ZrPI, sheet by r2SCAN -> min. optical phonon freq. at Γ (imag. as negative) 82.40 cm⁻¹
cuprite Cu₂O, under uniaxial strain of +3% in the [111] direction by rigid-ion Morse (force field) -> min. optical phonon freq. at Γ (imag. as negative) -28.75 cm⁻¹
CuAu-ordered Ga₀.₅Al₀.₅N, (001) biaxial strain, ε = -1% by MACE-MPA-0+D3(BJ) (machine-learned potential) -> min. optical phonon freq. at Γ (imag. as negative) 242.9 cm⁻¹
Zn2SSe in P3m1, -0.75% uniaxial strain along [0001] by PBEsol -> min. optical phonon freq. at Γ (imag. as negative) 55.65 cm⁻¹, ⟨ε_∞⟩ 6.590, zero-frequency electronic refractive index (directional average) 2.567
MgIn₃ in Cmmm by SevenNet-0 (machine-learned potential) (remark: doubtful: it relaxed to a cell whose proportions differ from the given one's by over 8%) -> min. optical phonon freq. at Γ (imag. as negative) 28.29 cm⁻¹
rutile MgF₂ in P4₂/mnm by PET-OMat-S+D3(BJ) (machine-learned potential) -> min. optical phonon freq. at Γ (imag. as negative) -39.46 cm⁻¹
AlCl3, sheet, +1% biaxial strain in its plane by PET-MAD-S 1.6+D3(BJ) (machine-learned potential) -> min. optical phonon freq. at Γ (imag. as negative) 114.5 cm⁻¹
Fe₅Co₂Pt₂Mn in P4/mmm by PET-OMat-S (machine-learned potential) -> min. optical phonon freq. at Γ (imag. as negative) 51.39 cm⁻¹
Ga₂AlSb₃ in Imm2 by PET-MAD-S 1.6+D3(BJ) (machine-learned potential) -> min. optical phonon freq. at Γ (imag. as negative) 57.40 cm⁻¹
YSbSe₃ in Immm by MACE-MPA-0 (machine-learned potential) (remark: doubtful: it relaxed to a cell whose proportions differ from the given one's by over 8%) -> min. optical phonon freq. at Γ (imag. as negative) -103.0 cm⁻¹
ordered W₀.₅Mo₀.₅N in P3m1 by MACE-MPA-0 (machine-learned potential) -> min. optical phonon freq. at Γ (imag. as negative) 82.77 cm⁻¹
rock-salt PbSe, (001) biaxial strain, ε = -2% by PBE+rVV10L -> min. optical phonon freq. at Γ (imag. as negative) 38.15 cm⁻¹
ordered Ba₀.₅Sr₀.₅HfO₃ in Fm3̄m by MACE-MPA-0+D3(BJ) (machine-learned potential) -> min. optical phonon freq. at Γ (imag. as negative) -126.6 cm⁻¹
BiSbI₆, isolated sheet, biaxially strained in plane by +1.6% by PBEsol -> min. optical phonon freq. at Γ (imag. as negative) 23.88 cm⁻¹
R8 Si in R-3, +1% uniaxial strain along [0001], other dimensions held by SCC-DFTB (tight binding) -> min. optical phonon freq. at Γ (imag. as negative) 133.7 cm⁻¹
2H-CuGaO₂ in P6₃/mmc by PBE -> min. optical phonon freq. at Γ (imag. as negative) 50.78 cm⁻¹
HfVO4 in I-4m2 by PET-OMat-S (machine-learned potential) -> min. optical phonon freq. at Γ (imag. as negative) -132.1 cm⁻¹
TaZr₃C₄ in P6̄m2 by MACE-MPA-0 (machine-learned potential) -> min. optical phonon freq. at Γ (imag. as negative) 117.5 cm⁻¹
Hf₅TaN₆ in Amm2 by SevenNet-0 (machine-learned potential) -> min. optical phonon freq. at Γ (imag. as negative) 74.67 cm⁻¹
HfWO₅ in Amm2 by PET-OMat-S (machine-learned potential) -> min. optical phonon freq. at Γ (imag. as negative) -31.35 cm⁻¹
zinc-blende MnN, (110) biaxial strain, ε = +2% by r2SCAN -> min. optical phonon freq. at Γ (imag. as negative) 478.7 cm⁻¹
LuSbAs in C2 by PET-OMat-S (machine-learned potential) -> min. optical phonon freq. at Γ (imag. as negative) 24.09 cm⁻¹
Sr₂PdO₃ in Immm, +3.6% equibiaxial strain in (001), other strain components zero by PET-OMat-S (machine-learned potential) -> min. optical phonon freq. at Γ (imag. as negative) -71.51 cm⁻¹
ZnB2ZrO6 in R-3 by MACE-MPA-0 (machine-learned potential) -> min. optical phonon freq. at Γ (imag. as negative) 139.5 cm⁻¹
antifluorite Li₂S in Fm3̄m, +2% equibiaxial strain in (001), other strain components zero by PBEsol -> min. optical phonon freq. at Γ (imag. as negative) 310.2 cm⁻¹, ⟨ε_∞⟩ 3.936, zero-frequency electronic refractive index (directional average) 1.984, signed birefringence (n_ε − n_ω) -0.004
Co₂AgCu₂ in R3̄m by MACE-MPA-0 (machine-learned potential) -> min. optical phonon freq. at Γ (imag. as negative) 51.71 cm⁻¹
Fe₂PtNi₅ in P4/mmm by EAM (force field) -> min. optical phonon freq. at Γ (imag. as negative) 113.0 cm⁻¹
Hf3Nb2N5 in R-3m by PET-OMat-S (machine-learned potential) -> min. optical phonon freq. at Γ (imag. as negative) 79.30 cm⁻¹
ordered Cd₀.₇₅Zn₀.₂₅Te in Pm by Stillinger-Weber (force field) -> min. optical phonon freq. at Γ (imag. as negative) 53.25 cm⁻¹
HfSTe, isolated sheet, biaxially strained in plane by +1.2% by PET-MAD-S 1.6 (machine-learned potential) -> min. optical phonon freq. at Γ (imag. as negative) 94.95 cm⁻¹
CoNi₃GeSi₃ in Pm by PET-OMat-S (machine-learned potential) -> min. optical phonon freq. at Γ (imag. as negative) 137.7 cm⁻¹
MoSe₂, isolated sheet by PET-OMAD-S (machine-learned potential) -> min. optical phonon freq. at Γ (imag. as negative) 162.7 cm⁻¹